First-principles data

## amorphous SiO$_{2}$ surface with an OH density of 4.1 nm⁻², reaction O-H* + Ru(tmm)(CO)3 → O-Ru(CO)3(tmm·H)* (Ru(tmm)(CO)3 = tricarbonyl(trimethylenemethane)ruthenium) at a full inhibitor layer of butylphosphonic acid (bound by BuPO3H2 + OH* → PC4H10O3* + H2O; 3.4 per nm²), less one molecule per cell,, supercell area 1.45 nm², p$_{gas}$ = 10 Pa
transition-state theory on rev-vdW-DF2//r2SCAN+rVV10 results
remark: not checked against measurements; one patch of a glass that a learned potential made; the product can fall back, so it assumes a further step that takes 1 s; the slab has a lower form; with estimated vibrations
log10(net TOF / s⁻¹) at 150 °C, without competing reactions: -19.5
log10(net TOF / s⁻¹) at 250 °C, without competing reactions: -18.5
log10(net TOF / s⁻¹) at 350 °C, without competing reactions: -17.8

## bare Ru(0001), reaction Hhfac → C5HF6O2* + H* (by C-H scission; Hhfac = hexafluoroacetylacetone (enol)), 1.01 nm² cell, gas at 10 Pa
transition-state theory on rev-vdW-DF2//r2SCAN+rVV10 results
remark: this method missed its lab check on sticking probabilities; assumes that the H is carried off
log10(net TOF / s⁻¹) at 150 °C, without competing reactions: 4.2
log10(net TOF / s⁻¹) at 250 °C, without competing reactions: 4.2
log10(net TOF / s⁻¹) at 350 °C, without competing reactions: 4.2
log10(net TOF / s⁻¹) at 450 °C, without competing reactions: 4.1

## amorphous Si$_{3}$N$_{4}$ surface with 4.3 NH$_{2}$ nm⁻² and 4.3 NH nm⁻², reaction N-H* + HfCl4 → N-HfCl3* + HCl at a full inhibitor layer of methanesulfonic acid (bound by MeSO3H + NH2* → CH3SO3* + NH3; 3.4 per nm²), supercell area 1.16 nm², p$_{gas}$ = 10 Pa
transition-state theory on rev-vdW-DF2//r2SCAN+rVV10 results
remark: not checked against measurements; its edge-sharing tetrahedra may be unusually reactive; one patch of a glass that a learned potential made; the slab has a lower form; with estimated vibrations
log10(net TOF / s⁻¹) at 150 °C, without competing reactions: -15.0
log10(net TOF / s⁻¹) at 250 °C, without competing reactions: -12.1
log10(net TOF / s⁻¹) at 350 °C, without competing reactions: -10.2

## amorphous Al$_{2}$O$_{3}$ surface with an OH density of 7.2 nm⁻², reaction O-H* + MoOCl4 → O-MoOCl3* + HCl at a full inhibitor layer of ethanol (bound by EtOH + OH* → C2H5O* + H2O; 5.4 per nm²), supercell area 1.11 nm², p$_{gas}$ = 10 Pa
transition-state theory on HSE06-D3(BJ)//r2SCAN+rVV10 results
remark: not checked against measurements; an unconfirmed saddle; one patch of a glass that a learned potential made; the separated products may be too high; the slab has a lower form; with estimated vibrations
log10(net TOF / s⁻¹) at 250 °C, without competing reactions: 0.6
log10(net TOF / s⁻¹) at 400 °C, without competing reactions: 0.5
log10(net TOF / s⁻¹) at 550 °C, without competing reactions: 0.4

## amorphous HfO$_{2}$ surface with an OH density of 6.7 nm⁻², reaction MoO2Cl2 → MoO2Cl* + Cl* at a full inhibitor layer of butylphosphonic acid (bound by BuPO3H2 + OH* → PC4H10O3* + H2O; 3.3 per nm²), less one molecule per cell,, supercell area 1.19 nm², p$_{gas}$ = 10 Pa
transition-state theory on rev-vdW-DF2//r2SCAN+rVV10 results
remark: not checked against measurements; one patch of a glass that a learned potential made; the product can fall back, so it assumes a further step that takes 1 s; with estimated vibrations
log10(net TOF / s⁻¹) at 250 °C, without competing reactions: -6.2
log10(net TOF / s⁻¹) at 400 °C, without competing reactions: -7.9
log10(net TOF / s⁻¹) at 550 °C, without competing reactions: -9.0

## clean (110) surface of tungsten, reaction Hf(NMe2)4 → Hf(NMe2)3* + NMe2* (Hf(NMe2)4 = tetrakis(dimethylamido)hafnium) at a full inhibitor layer of acetic acid (bound by AcOH → C2H3O2* + ½ H2; 7.4 per nm²), supercell area 1.48 nm², p$_{gas}$ = 10 Pa
transition-state theory on rev-vdW-DF2//r2SCAN+rVV10 results
remark: not checked against measurements; from a constrained structure, not a true saddle; the final products' energy is unknown; the inhibitors move aside, over an unknown barrier; with estimated vibrations
log10(net TOF / s⁻¹) at 150 °C, without competing reactions: -80.3
log10(net TOF / s⁻¹) at 250 °C, without competing reactions: -66.3
log10(net TOF / s⁻¹) at 350 °C, without competing reactions: -56.8